{"compound": "Si(100)-(2×1), with one H on each dimer atom", "system": "Cu atom (in C5H12CuNO; bonded to O and N, and to 2 Si of the surface) of the adsorbed product of the step Si-H* + Cu(dmap)2 → Si-Cu(dmap)* + Hdmap (dmap = 1-dimethylamino-2-propoxo), coverage 0.85 per nm²", "method": "PBEsol ΔSCF on r2SCAN+rVV10 geometries", "remark": "not checked against measurements; the product may have lower forms; less sure for a transition metal in a compound", "core-level Cu 2p3/2 binding-energy shift (relative to Cu bonded to 2 O and 2 C in gaseous Cu(hfac)(vtms)) [eV]": -2.18}
{"compound": "bare Cu₂O (111) substrate", "system": "surface Cu atom (bonded to H and O, and to 2 Si of the adsorbate; 0.1 Å below the adsorbate-free surface's top heavy atom) beside reacted Si2H6 (split into SiH3 (on Cu and O) and SiH3 (on Cu)), θ = 0.81 nm⁻²", "method": "r2SCAN ΔSCF on r2SCAN+rVV10 geometries", "remark": "its lab check passed, but had no case like this; another termination may be more stable; the surface is metastable, as it has a lower form; includes a rearrangement of the slab; other products may be lower; less sure for a transition metal in a compound", "Cu 2p3/2 BE shift from the substrate signal [eV]": 0.95, "initial-state contribution to the Cu 2p3/2 core-level shift relative to the substrate peak [eV]": 0.53, "final-state term of ΔEB(Cu 2p3/2) relative to the substrate peak [eV]": 0.42}